Calculated properties

According to DFT (r2SCAN), a neutral Ir vacancy in VMnIr2 (space group P4/mmm) (32-atom cell, from the pure elements) (remark: doubtful) has a formation enthalpy of 2.70 eV.